1. Mg2SiGeO6 (C2/m), 1 + 1 superlattice: PBEsol formation energy -2.44 eV per atom